{"compound": "Ti(CH3)Cl3* → TiCl3* + CH3* on C54-TiSi2(111) (Si-terminated) with 17.6 Ti/nm² preadsorbed", "system": "surface cell area 1.36 nm²", "method": "harmonic transition-state theory on RPBE//rev-vdW-DF2", "remark": "the program warned about an electronic state; it may split as it lands; may be too fast, as any rise to the separated fragments isn't counted", "200 °C forward rate constant, log10(k/s⁻¹)": 6.0, "300 °C forward rate constant, log10(k/s⁻¹)": 7.2, "400 °C forward rate constant, log10(k/s⁻¹)": 8.1}
{"compound": "the reaction HCHO* → CH2* + O* on Ir(111) precovered with 7.8 Cl per nm²", "system": "1.03 nm² cell", "method": "harmonic transition-state theory on r²SCAN+rVV10//rev-vdW-DF2", "remark": "the same calculation in rev-vdW-DF2 missed its lab check on clean surfaces' barriers; the layer rearranges into a higher form than its reference, and a lower one may exist; an adsorbed state may be short-lived; the barrier may be too high, as the path starts above the reactants' lowest state; the search may have missed a lower arrangement of the layer; a lower path, on which other bonds change too, may exist", "200 °C forward rate constant, log10(k/s⁻¹)": -11.7, "300 °C forward rate constant, log10(k/s⁻¹)": -7.5, "400 °C forward rate constant, log10(k/s⁻¹)": -4.4}
{"compound": "reaction Ni(CH2CHCH2)(Cp)* → Ni(Cp)* + CH2CHCH2* on Al-terminated NiAl(100)", "method": "harmonic transition-state theory on rev-vdW-DF2", "remark": "this method missed its lab check on barriers; the saddle has no imaginary mode on a rigid slab; the barrier may be too low, as DFT didn't follow the whole path", "200 °C forward rate constant, log10(k/s⁻¹)": 11.3, "300 °C forward rate constant, log10(k/s⁻¹)": 11.5, "400 °C forward rate constant, log10(k/s⁻¹)": 11.6, "log10 of the reverse reaction rate per site in s⁻¹ at unit coverages and 300 °C": 0.6, "log10 of the reaction probability per incident gas molecule at 300 °C": 0.0}
{"compound": "the reaction AlH(MeCp)* → Al(MeCp)* + H* on Al-terminated D023-ZrAl3(110)", "method": "harmonic transition-state theory on rev-vdW-DF2", "remark": "this method missed its lab check on barriers", "200 °C forward rate constant, log10(k/s⁻¹)": 10.9, "300 °C forward rate constant, log10(k/s⁻¹)": 11.3, "400 °C forward rate constant, log10(k/s⁻¹)": 11.6, "log10 of the reverse reaction rate per site in s⁻¹ at unit coverages and 300 °C": 11.6}
{"compound": "the reaction Zn(C2H5)2* → Zn(C2H5)* + C2H5* on Mo(110) precovered with 8.0 Cl per nm²", "system": "1.12 nm² cell", "method": "harmonic transition-state theory on RPBE//rev-vdW-DF2", "remark": "the layer rearranges into a higher form than its reference, and a lower one may exist; the saddle has no imaginary mode on a rigid slab; may be too fast, as any rise to the separated fragments isn't counted; the reactant is unbound in this method, so this means little", "200 °C forward rate constant, log10(k/s⁻¹)": 9.6, "300 °C forward rate constant, log10(k/s⁻¹)": 10.2, "400 °C forward rate constant, log10(k/s⁻¹)": 10.7}
{"compound": "SiH2F2* scission to SiHF2* + H* on Si-terminated ZrSi2 (021) (axis convention c < a < b)", "method": "harmonic transition-state theory on r²SCAN+rVV10//rev-vdW-DF2", "remark": "the same calculation in rev-vdW-DF2 missed its lab check on barriers; DFT didn't follow the whole path", "200 °C forward rate constant, log10(k/s⁻¹)": 9.9, "300 °C forward rate constant, log10(k/s⁻¹)": 10.3, "400 °C forward rate constant, log10(k/s⁻¹)": 10.5, "log10 of the reverse reaction rate per site in s⁻¹ at unit coverages and 300 °C": -0.6, "log10 of the reaction probability per incident gas molecule at 300 °C": -2.7}
{"compound": "Ta(CH3)Cl2* + NH3* formation from Ta(CH3)(NH3)Cl2* on the (10-11) plane of ε-TaN with a terminating N layer", "method": "harmonic transition-state theory on r²SCAN+rVV10//rev-vdW-DF2", "remark": "the same calculation in rev-vdW-DF2 missed its lab check on barriers; no saddle was found on the path", "200 °C forward rate constant, log10(k/s⁻¹)": 7.2, "300 °C forward rate constant, log10(k/s⁻¹)": 8.3, "400 °C forward rate constant, log10(k/s⁻¹)": 9.2, "log10 of the reverse reaction rate per site in s⁻¹ at unit coverages and 300 °C": 1.8}
{"compound": "reaction Co(EtCp)2* → Co(cyclo[C(CHCH3)CHCHCHCH])(EtCp)* + H* on Si-terminated CoSi2(111) precovered with 4.0 CH3 per nm²", "system": "surface cell area 1.49 nm²", "method": "harmonic transition-state theory on optB88-vdW//rev-vdW-DF2", "remark": "the same calculation in rev-vdW-DF2 missed its lab check on clean surfaces' barriers; includes a transfer of charge that depends on the cell, and is probably overstated; may be too fast, as any rise to the separated fragments isn't counted", "200 °C forward rate constant, log10(k/s⁻¹)": 2.3, "300 °C forward rate constant, log10(k/s⁻¹)": 4.2, "400 °C forward rate constant, log10(k/s⁻¹)": 5.5}
{"compound": "Ni(cyclo-CCHCHCHCH)(CH2CHCH2)* → Ni(CH2CHCH2)* + cyclo-CCHCHCHCH* on Ni(111)", "method": "harmonic transition-state theory on optB88-vdW//rev-vdW-DF2", "remark": "the same calculation in rev-vdW-DF2 missed its lab check on barriers; an adsorbate's ring lies on the surface, and has nearly left its metal; no saddle, and the path may rise further", "200 °C forward rate constant, log10(k/s⁻¹)": 4.7, "300 °C forward rate constant, log10(k/s⁻¹)": 6.4, "400 °C forward rate constant, log10(k/s⁻¹)": 7.4}
{"compound": "the reaction CH2C(C)C(C)CH2* → 2 CH2CC* on Al/Ru-terminated RuAl(110)", "method": "harmonic transition-state theory on rev-vdW-DF2", "remark": "this method missed its lab check on barriers", "200 °C forward rate constant, log10(k/s⁻¹)": 3.6, "300 °C forward rate constant, log10(k/s⁻¹)": 5.5, "400 °C forward rate constant, log10(k/s⁻¹)": 6.8, "log10 of the reverse reaction rate per site in s⁻¹ at unit coverages and 300 °C": 8.2}
{"compound": "dissociation of AlH(hfac)* into AlH* and hfac* on Cu(111)", "system": "hfac: hexafluoroacetylacetonate", "method": "harmonic transition-state theory on RPBE//rev-vdW-DF2", "remark": "a much lower path may exist", "200 °C forward rate constant, log10(k/s⁻¹)": -23.1, "300 °C forward rate constant, log10(k/s⁻¹)": -16.9, "400 °C forward rate constant, log10(k/s⁻¹)": -12.4, "log10 of the reverse reaction rate per site in s⁻¹ at unit coverages and 300 °C": 1.4}
{"compound": "reaction Mo(N(CH3)2)4* → Mo(CH3NCH2)(N(CH3)2)3* + H* on Si-terminated Mo5Si3(110)", "method": "harmonic transition-state theory on r²SCAN+rVV10//rev-vdW-DF2", "remark": "the same calculation in rev-vdW-DF2 missed its lab check on barriers", "200 °C forward rate constant, log10(k/s⁻¹)": 3.3, "300 °C forward rate constant, log10(k/s⁻¹)": 5.0, "400 °C forward rate constant, log10(k/s⁻¹)": 6.2, "log10 of the reverse reaction rate per site in s⁻¹ at unit coverages and 300 °C": 1.3, "log10 of the reaction probability per incident gas molecule at 300 °C": 0.0}
{"compound": "Al(CH3)2Cl(ads) → Al(CH3)2(ads) + Cl(ads) on Al3Ta(110) (Al termination, I precoverage 5.7 nm⁻²)", "system": "surface cell area 1.4 nm²", "method": "harmonic transition-state theory on r²SCAN+rVV10//rev-vdW-DF2", "remark": "the same calculation in rev-vdW-DF2 missed its lab check on clean surfaces' barriers; the layer rearranges into a higher form than its reference, and a lower one may exist; may be too fast, as any rise to the separated fragments isn't counted", "200 °C forward rate constant, log10(k/s⁻¹)": 4.7, "300 °C forward rate constant, log10(k/s⁻¹)": 6.0, "400 °C forward rate constant, log10(k/s⁻¹)": 6.9}
{"compound": "reaction Ru(tmm)(CO)3* + O* → Ru(CH2C(CH)CH2)(CO)3* + OH* on Ru(10-15) precovered with 8.9 O per nm²", "system": "1.69 nm² cell, tmm: trimethylenemethane", "method": "harmonic transition-state theory on rev-vdW-DF2", "remark": "this method missed its lab check on clean surfaces' barriers; the layer rearranges into a higher form than its reference, and a lower one may exist; an adsorbed state may be short-lived; the layer rearranges into a lower form than its reference; the layer has a lower arrangement that the search missed; the barrier may be far too high, as the path may not begin at the reactant's lowest pose; the search may have missed a lower arrangement of the layer; may be too fast, as any rise to the separated fragments isn't counted", "log₁₀(k1/s⁻¹), forward step, per site with θ = 1 for each adsorbed reactant, T = 200 °C": -3.3, "log₁₀(k1/s⁻¹), forward step, per site with θ = 1 for each adsorbed reactant, T = 300 °C": -0.4, "log₁₀(k1/s⁻¹), forward step, per site with θ = 1 for each adsorbed reactant, T = 400 °C": 1.7}
{"compound": "Hf(NH)Cl3* + H* → Hf(NH)Cl2* + HCl* on HfN(100) (Hf/N termination)", "method": "harmonic transition-state theory on RPBE//rev-vdW-DF2", "remark": "freeing the products takes more than this barrier; the path's real top is probably higher; only an estimate, as no saddle converged; a reactant or product has no intact minimum", "log₁₀(k1/s⁻¹), forward step, per site with θ = 1 for each adsorbed reactant, T = 200 °C": -19.2, "log₁₀(k1/s⁻¹), forward step, per site with θ = 1 for each adsorbed reactant, T = 300 °C": -13.3, "log₁₀(k1/s⁻¹), forward step, per site with θ = 1 for each adsorbed reactant, T = 400 °C": -9.2}
{"compound": "reaction cyclo[CH2CHCHCHCHCH]* → C6H6* + H* on Si/Ti-terminated Ti5Si3(0001)", "method": "harmonic transition-state theory on r²SCAN+rVV10//rev-vdW-DF2", "remark": "the same calculation in rev-vdW-DF2 missed its lab check on barriers; run without spin, with rev-vdW-DF2's change with spin added; the program warned about an electronic state", "200 °C forward rate constant, log10(k/s⁻¹)": 7.7, "300 °C forward rate constant, log10(k/s⁻¹)": 8.7, "400 °C forward rate constant, log10(k/s⁻¹)": 9.5, "log10 of the reverse reaction rate per site in s⁻¹ at unit coverages and 300 °C": -4.4}
{"compound": "*CH3NC(CH3)NCH2 → *CH3CNCH3 + *CH2N on the Al-terminated (10-11) facet of Ni2Al3", "method": "harmonic transition-state theory on r²SCAN+rVV10//rev-vdW-DF2", "remark": "the same calculation in rev-vdW-DF2 missed its lab check on barriers; a much lower path may exist", "200 °C forward rate constant, log10(k/s⁻¹)": -2.1, "300 °C forward rate constant, log10(k/s⁻¹)": 0.5, "400 °C forward rate constant, log10(k/s⁻¹)": 2.3, "log10 of the reverse reaction rate per site in s⁻¹ at unit coverages and 300 °C": -3.4, "log10 of the reaction probability per incident gas molecule at 300 °C": 0.0}
{"compound": "reaction Cu(cod)* → Cu* + cod* on Al/Cu-terminated θ-CuAl2(101)", "system": "cod: 1,5-cyclooctadiene", "method": "harmonic transition-state theory on optB88-vdW//rev-vdW-DF2", "remark": "the same calculation in rev-vdW-DF2 missed its lab check on barriers; the saddle has no imaginary mode on a rigid slab; an earlier saddle may be higher", "200 °C forward rate constant, log10(k/s⁻¹)": 11.9, "300 °C forward rate constant, log10(k/s⁻¹)": 12.0, "400 °C forward rate constant, log10(k/s⁻¹)": 12.1, "log10 of the reverse reaction rate per site in s⁻¹ at unit coverages and 300 °C": 11.4}
{"compound": "Co(tmeda)Cl2* + B* → Co(tmeda)Cl* + BCl* over Co(0001)", "system": "tmeda: tetramethylethylenediamine", "method": "harmonic transition-state theory on RPBE//rev-vdW-DF2", "remark": "a bond is so stretched that an adsorbate may be little more than its pieces; the path may not begin at the reactant's pose; only an estimate, as no saddle converged; further bonds break past the saddle", "log₁₀(k1/s⁻¹), forward step, per site with θ = 1 for each adsorbed reactant, T = 200 °C": 3.4, "log₁₀(k1/s⁻¹), forward step, per site with θ = 1 for each adsorbed reactant, T = 300 °C": 5.1, "log₁₀(k1/s⁻¹), forward step, per site with θ = 1 for each adsorbed reactant, T = 400 °C": 6.3}
{"compound": "the reaction RhF4* → RhF3* + F* on Al/Rh-terminated RhAl(110) precovered with 7.9 C per nm²", "system": "1.01 nm² cell", "method": "harmonic transition-state theory on rev-vdW-DF2", "remark": "this method missed its lab check on clean surfaces' barriers; the surface itself rearranges; the layer rearranges into a lower form than its reference; the layer has a lower arrangement that the search missed; counts from the reactant's rearranged layer; may include a further rebuilding of the surface; the layer is metastable; no saddle was found on the path; further bonds break past the saddle", "200 °C forward rate constant, log10(k/s⁻¹)": 13.0, "300 °C forward rate constant, log10(k/s⁻¹)": 13.1, "400 °C forward rate constant, log10(k/s⁻¹)": 13.1}
{"compound": "reaction NiCp(NO)* → Ni(cyclo[CCHCHCHCH])(NO)* + H* on Ni/Si-terminated NiSi(111) precovered with 2.6 Si per nm²", "system": "surface cell area 1.16 nm²", "method": "harmonic transition-state theory on rev-vdW-DF2", "remark": "this method missed its lab check on clean surfaces' barriers; an adsorbed state may be short-lived; may be too fast, as any rise to the separated fragments isn't counted", "200 °C forward rate constant, log10(k/s⁻¹)": 0.4, "300 °C forward rate constant, log10(k/s⁻¹)": 2.6, "400 °C forward rate constant, log10(k/s⁻¹)": 4.1}
{"compound": "reaction (Cp)* → cyclo[CCHCHCHCH]* + H* on Mo/N-terminated β-Mo2N(001)", "method": "harmonic transition-state theory on RPBE//rev-vdW-DF2", "200 °C forward rate constant, log10(k/s⁻¹)": 7.7, "300 °C forward rate constant, log10(k/s⁻¹)": 8.7, "400 °C forward rate constant, log10(k/s⁻¹)": 9.4, "log10 of the reverse reaction rate per site in s⁻¹ at unit coverages and 300 °C": 6.2}
{"compound": "the reaction AlH(N(CH3)2)* → Al(N(CH3)2)* + H* on Al/Cu-terminated η2-CuAl(001) (axes b < c < a)", "method": "harmonic transition-state theory on r²SCAN+rVV10//rev-vdW-DF2", "remark": "the same calculation in rev-vdW-DF2 missed its lab check on barriers", "200 °C forward rate constant, log10(k/s⁻¹)": 4.6, "300 °C forward rate constant, log10(k/s⁻¹)": 6.1, "400 °C forward rate constant, log10(k/s⁻¹)": 7.1, "log10 of the reverse reaction rate per site in s⁻¹ at unit coverages and 300 °C": 8.6}
{"compound": "decomposition of *CH2CH to *CH2 and *CH over ScSi(010) terminated by both Sc and Si (lattice constants c < a < b)", "method": "harmonic transition-state theory on rev-vdW-DF2", "remark": "this method missed its lab check on barriers", "200 °C forward rate constant, log10(k/s⁻¹)": -3.3, "300 °C forward rate constant, log10(k/s⁻¹)": -0.5, "400 °C forward rate constant, log10(k/s⁻¹)": 1.5, "log10 of the reverse reaction rate per site in s⁻¹ at unit coverages and 300 °C": 3.1}
{"compound": "surface reaction SiBrCl2(a) → SiBrCl(a) + Cl(a) on the Si termination of HfSi(210) (unit cell axes b < c < a)", "method": "harmonic transition-state theory on r²SCAN+rVV10//rev-vdW-DF2", "remark": "the same calculation in rev-vdW-DF2 missed its lab check on barriers", "200 °C forward rate constant, log10(k/s⁻¹)": 11.3, "300 °C forward rate constant, log10(k/s⁻¹)": 11.5, "400 °C forward rate constant, log10(k/s⁻¹)": 11.7, "log10 of the reverse reaction rate per site in s⁻¹ at unit coverages and 300 °C": 8.3}
{"compound": "the reaction cyclo[CCHCH(O)CHCH]* → cyclo[CCHCHCHCH]* + O* on Pt(111)", "method": "harmonic transition-state theory on r²SCAN+rVV10//rev-vdW-DF2", "remark": "the same calculation in rev-vdW-DF2 missed its lab check on barriers", "200 °C forward rate constant, log10(k/s⁻¹)": 2.0, "300 °C forward rate constant, log10(k/s⁻¹)": 4.1, "400 °C forward rate constant, log10(k/s⁻¹)": 5.5, "log10 of the reverse reaction rate per site in s⁻¹ at unit coverages and 300 °C": 1.6}
{"compound": "reaction Si3H8* → SiH3SiH2* + SiH3* on Si-terminated IrSi(011) (axes b < a < c) precovered with 2.5 CH2CHCH2 per nm²", "system": "surface cell area 1.57 nm²", "method": "harmonic transition-state theory on RPBE//rev-vdW-DF2", "remark": "it may split as it lands; the layer rearranges into a higher form than its reference, and a lower one may exist; the path may rise further; only an estimate, as no saddle converged; further bonds break past the saddle; the reactant is unbound in this method, so this means little", "200 °C forward rate constant, log10(k/s⁻¹)": -7.1, "300 °C forward rate constant, log10(k/s⁻¹)": -3.8, "400 °C forward rate constant, log10(k/s⁻¹)": -1.5}
{"compound": "conversion of surface-bound cyclo[CCHCH2CHCHCHCHCH] to cyclo[CCCH2CHCHCHCHCH] by O adatoms, with OH* as co-product, on Rh(100)", "method": "harmonic transition-state theory on r²SCAN+rVV10//rev-vdW-DF2", "remark": "the same calculation in rev-vdW-DF2 missed its lab check on barriers", "log₁₀(k1/s⁻¹), forward step, per site with θ = 1 for each adsorbed reactant, T = 200 °C": 0.3, "log₁₀(k1/s⁻¹), forward step, per site with θ = 1 for each adsorbed reactant, T = 300 °C": 2.4, "log₁₀(k1/s⁻¹), forward step, per site with θ = 1 for each adsorbed reactant, T = 400 °C": 3.9, "log10 of the reverse reaction rate per site in s⁻¹ at unit coverages and 300 °C": 1.1}
{"compound": "SiBr(CH3)2* → SiBrCH3* + CH3* on W(110)", "method": "harmonic transition-state theory on optB88-vdW//rev-vdW-DF2", "remark": "the same calculation in rev-vdW-DF2 missed its lab check on barriers", "200 °C forward rate constant, log10(k/s⁻¹)": 6.9, "300 °C forward rate constant, log10(k/s⁻¹)": 7.8, "400 °C forward rate constant, log10(k/s⁻¹)": 8.4, "log10 of the reverse reaction rate per site in s⁻¹ at unit coverages and 300 °C": 10.6}
{"compound": "dissociation of Ni(CO)4* into Ni(CO)3* and CO* on the Si-terminated NiSi2(111) slab precovered by N(CH3)2 at 2.6 per nm²", "system": "surface cell area 1.15 nm²", "method": "harmonic transition-state theory on RPBE//rev-vdW-DF2", "remark": "an adsorbed state may be short-lived; may be too fast, as any rise to the separated fragments isn't counted; the reactant is unbound in this method, so this means little", "200 °C forward rate constant, log10(k/s⁻¹)": -8.5, "300 °C forward rate constant, log10(k/s⁻¹)": -5.1, "400 °C forward rate constant, log10(k/s⁻¹)": -2.7}
{"compound": "SiCl3–H bond-breaking step SiHCl3* → SiCl3* + H* on Si-terminated NbSi2(10-12) with 3.9 CH3O nm⁻² preadsorbed", "system": "surface cell area 1.53 nm²", "method": "harmonic transition-state theory on RPBE//rev-vdW-DF2", "remark": "it may split as it lands; the saddle is mainly another motion than the bond's breaking; may be too fast, as any rise to the separated fragments isn't counted; the reactant is unbound in this method, so this means little", "200 °C forward rate constant, log10(k/s⁻¹)": 6.5, "300 °C forward rate constant, log10(k/s⁻¹)": 7.4, "400 °C forward rate constant, log10(k/s⁻¹)": 8.1}
{"compound": "the reaction Si2H6* → 2 SiH3* on Ru/Si-terminated CsCl-type RuSi(110) precovered with 3.1 PF3 per nm²", "system": "0.97 nm² cell", "method": "harmonic transition-state theory on rev-vdW-DF2", "remark": "this method missed its lab check on clean surfaces' barriers; an adsorbate has partly split; it may split as it lands; the barrier may be too low, as DFT didn't follow the whole path", "200 °C forward rate constant, log10(k/s⁻¹)": 2.5, "300 °C forward rate constant, log10(k/s⁻¹)": 4.2, "400 °C forward rate constant, log10(k/s⁻¹)": 5.5}